Task: estimate the r2SCAN result for the (1 1 0) facet of ZrCoGa2 intermetallic (space group I4mm, no. 107).
Answer: r²SCAN ΔE_ads(H) -0.80 eV, r²SCAN ΔE_ads(N) -0.78 eV and E_ads(H) − E_ads(N) (r2SCAN) -0.02 eV

Q: What does r2SCAN give for the (10-1) surface of Ca2MoN3 (space group C2/c)?
A: The r²SCAN ΔE_ads(H) is -0.64 eV, the r²SCAN ΔE_ads(S) is -2.05 eV and the E_ads(H) − E_ads(S) (r2SCAN) is 1.41 eV.

Q: What does r2SCAN give for the (1 0 1) facet of niobium silicide (NbSi) (space group Pnma, no. 62) (slab: large)?
A: The r²SCAN ΔE_ads(H) is -0.507 eV.

Q: What does r2SCAN give for the (110) surface of Ni2CuSb (space group Fm-3m)?
A: The r²SCAN ΔE_ads(H) is -0.641 eV.

Task: estimate the r2SCAN result for the (0 1 0) facet of Mn5Al intermetallic (space group Cmmm, no. 65).
Answer: r²SCAN ΔE_ads(H) -0.46 eV, r²SCAN ΔE_ads(N) -1.99 eV and E_ads(H) − E_ads(N) (r2SCAN) 1.53 eV

Task: estimate the r2SCAN result for the (131) surface of MnFe2Ga3 (space group Cmmm).
Answer: r²SCAN ΔE_ads(H) -0.29 eV, r²SCAN ΔE_ads(O) -0.29 eV and E_ads(H) − E_ads(O) (r2SCAN) 0.00 eV

Task: estimate the r2SCAN result for the hexagonal close-packed Os (0001) surface.
Answer: r²SCAN ΔE_ads(H) -0.54 eV, r²SCAN ΔE_ads(S) -2.51 eV and E_ads(H) − E_ads(S) (r2SCAN) 1.97 eV

Task: estimate the r2SCAN result for the (0 0 1) facet of manganese iron silicide (MnFe14Si) (space group Cmmm, no. 65).
Answer: r²SCAN ΔE_ads(H) -0.77 eV, adsorption energy of CH3 calculated with the r²SCAN functional 0.12 eV and r2SCAN adsorption energy of H relative to that of CH3 -0.89 eV

Task: estimate the r2SCAN result for the (0 0 1) facet of YThPd2 intermetallic (space group Amm2, no. 38).
Answer: r²SCAN ΔE_ads(H) -0.673 eV, adsorption energy of CO calculated with the r²SCAN functional -1.70 eV and r2SCAN adsorption energy of H relative to that of CO 1.03 eV

Task: estimate the r2SCAN result for the (010) surface of ScZr2Sn (space group Cmcm).
Answer: r²SCAN ΔE_ads(H) 0.19 eV

Task: estimate the r2SCAN result for the (1 5 0) facet of zirconium zinc nitride (Zr2ZnN) (space group Cmcm, no. 63).
Answer: r²SCAN ΔE_ads(H) -0.82 eV

Task: estimate the r2SCAN result for the (0 0 1) facet of manganese gold nitride (Mn7AuN2) (space group P4/mmm, no. 123) (slab: large).
Answer: r²SCAN ΔE_ads(H) -0.20 eV, r²SCAN ΔE_ads(N) -1.17 eV and E_ads(H) − E_ads(N) (r2SCAN) 0.97 eV

Q: What does r2SCAN give for the (1 1 1) facet of tantalum cobalt carbide (Ta3Co3C) (space group Fd-3m, no. 227)?
A: The r²SCAN ΔE_ads(H) is -1.134 eV.

Task: estimate the r2SCAN result for NaNi6Ge4 (space group R-3m) (slab: large).
Answer: r²SCAN ΔE_ads(H) -0.799 eV, adsorption energy of CO calculated with the r²SCAN functional -1.92 eV and r2SCAN adsorption energy of H relative to that of CO 1.12 eV

Task: estimate the r2SCAN result for the (10-10) facet of YCo3Ga2 intermetallic (space group P6/mmm, no. 191).
Answer: r²SCAN ΔE_ads(H) -1.05 eV, adsorption energy of CH3 calculated with the r²SCAN functional -0.20 eV and r2SCAN adsorption energy of H relative to that of CH3 -0.85 eV

Task: estimate the r2SCAN result for the (210) surface of FeB-type HfSi (space group Pnma).
Answer: r²SCAN ΔE_ads(H) -0.20 eV

Q: What does r2SCAN give for the Ta2GeC (0001) surface (space group P63/mmc, no. 194)?
A: The r²SCAN ΔE_ads(H) is -1.21 eV.

Task: estimate the r2SCAN result for the L21 Co2VAl (1 1 0) surface.
Answer: r²SCAN ΔE_ads(H) -0.94 eV, r²SCAN ΔE_ads(S) -3.08 eV and E_ads(H) − E_ads(S) (r2SCAN) 2.14 eV

Task: estimate the r2SCAN result for the (1 1 4) facet of strontium palladium phosphide (Sr3Pd4P4) (space group Immm, no. 71) (slab: large).
Answer: r²SCAN ΔE_ads(H) -0.45 eV, r²SCAN ΔE_ads(S) -1.282 eV and E_ads(H) − E_ads(S) (r2SCAN) 0.83 eV

Q: What does r2SCAN give for the Zr9O2N4 (11-23) surface (space group P-3c1, no. 165)?
A: The r²SCAN ΔE_ads(H) is -1.302 eV.

Q: What does r2SCAN give for the (-1 1 1) facet of Au8Sn3 intermetallic (space group P-1, no. 2)?
A: The r²SCAN ΔE_ads(H) is 0.23 eV, the adsorption energy of OOH calculated with the r²SCAN functional is 3.504 eV and the r2SCAN adsorption energy of H relative to that of OOH is -3.27 eV.

Task: estimate the r2SCAN result for the (1 0 5) facet of Co2Pt3 intermetallic (space group I4/mmm, no. 139).
Answer: r²SCAN ΔE_ads(H) -0.55 eV, r²SCAN ΔE_ads(S) -1.659 eV and E_ads(H) − E_ads(S) (r2SCAN) 1.11 eV

Task: estimate the r2SCAN result for the (3 0 -1) facet of zirconium tantalum nitride (ZrTa3N6) (space group P21/m, no. 11) (slab: large).
Answer: r²SCAN ΔE_ads(H) -0.617 eV

Task: estimate the r2SCAN result for the (1 1 0) facet of barium palladium germanide (BaPdGe) (space group P213, no. 198).
Answer: r²SCAN ΔE_ads(H) -0.39 eV

Q: What does r2SCAN give for the TaSiAs (0 0 1) surface (space group P4/nmm, no. 129)?
A: The r²SCAN ΔE_ads(H) is -0.09 eV, the r²SCAN ΔE_ads(N) is 1.07 eV and the E_ads(H) − E_ads(N) (r2SCAN) is -1.17 eV.

Task: estimate the r2SCAN result for the (3 1 -1) facet of hafnium chromium carbide (Hf2Cr2C3) (space group C2/m, no. 12).
Answer: r²SCAN ΔE_ads(H) -1.048 eV

Task: estimate the r2SCAN result for zirconium tantalum carbide (ZrTa2C2) (space group Immm, no. 71).
Answer: r²SCAN ΔE_ads(H) -0.985 eV

Task: estimate the r2SCAN result for the (10-11) facet of HfTi2 intermetallic (space group P6/mmm, no. 191).
Answer: r²SCAN ΔE_ads(H) -1.23 eV, r²SCAN ΔE_ads(S) -3.79 eV and E_ads(H) − E_ads(S) (r2SCAN) 2.57 eV

Q: What does r2SCAN give for the (010) surface of LiCu2O2 (space group Pnma) (slab: large)?
A: The r²SCAN ΔE_ads(H) is -1.24 eV.

Task: estimate the r2SCAN result for the (001) surface of Ag2MnSnTe4 (space group I-42m).
Answer: r²SCAN ΔE_ads(H) 0.72 eV

Task: estimate the r2SCAN result for the (1 1 0) facet of zirconium molybdenum nitride (ZrMoN) (space group P4/nmm, no. 129) (slab: large).
Answer: r²SCAN ΔE_ads(H) -0.956 eV

Task: estimate the r2SCAN result for the Zr8C3O2 (1 0 0) surface (space group C2/m, no. 12).
Answer: r²SCAN ΔE_ads(H) -1.48 eV